DFT results

When substitutional C on the B site paired with substitutional C on the B site in h-boron nitride (No. 194) (at the measured lattice, charge +1, spin 1/2, about C2v symmetry, nucleus: B with 3 N at 1.44 to 1.47 Å, 2.5 Å from the atom with the most spin, mean of 2 alike) is calculated with HSE06 hybrid DFT (remark: in a test radical the isotropic part was over 25% off the all-electron value), the isotropic ¹¹B hyperfine coupling constant is 1.50 MHz and the dipolar hyperfine coupling T of ¹¹B (A∥ = a_iso + 2T) is 1.36 MHz.